Calculated properties

## Ag5Cu2 (R-3m), In substituting for Ag (site 1 of 3), 1 in 20
GAM results
remark: doubtful
DOS near E$_{F}$ (about ±0.4 eV): 0.273 states/eV per atom

## Ga8S8TeSe3 (Pmm2)
PBEsol+D3(BJ) results
remark: doubtful: it includes the strain energy of another functional's geometry
excess enthalpy over a mechanical mixture of I41md Ga$_{2}$S$_{2}$Te and I41md Ga$_{2}$S$_{2}$Se: 1.937 meV per atom

## Ru$_{2}$ScP$_{2}$ (I4/mmm), (100) surface plane, 7.9 Å thick film
r2SCAN results
mean NN distance: 2.390 Å
slab thickness d between the centres of the outermost atoms: 6.162 Å
shortest interatomic distance: 2.248 Å

## Mg$_{2}$SiO$_{4}$ (dimagnesium silicate) (P$\bar{3}$m1), gold incorporated on the silicon sublattice, 1/6 substitution
HSE06 results
calculated occupied-unoccupied gap: 2.720 eV
total spin magnetic moment of the cell: 1 μ_B
largest on-site spin moment: 0.628 μ_B